Calculated properties

## methylated amorphous SiO2 (a model of SiOCH), with 2.8 Si-CH3 and 1.4 OH per nm², reaction Hacac → acac* + H* (by O-H scission, opening one of the surface's Si-O bonds; Hacac = acetylacetone (enol)), 1.45 nm² cell, gas at 10 Pa
transition-state theory on HSE06-D3(BJ)//r2SCAN+rVV10 results
remark: r2SCAN+rVV10 missed its lab check on sticking probabilities; a lower path may exist; one patch of a glass that a learned potential made; the slab may have a lower form; with estimated vibrations
common logarithm of the net per-site reaction rate in s⁻¹ at 150 °C, competition from other reactions ignored: -12.5
common logarithm of the net per-site reaction rate in s⁻¹ at 250 °C, competition from other reactions ignored: -10.4
common logarithm of the net per-site reaction rate in s⁻¹ at 350 °C, competition from other reactions ignored: -8.9
common logarithm of the net per-site reaction rate in s⁻¹ at 450 °C, competition from other reactions ignored: -8.1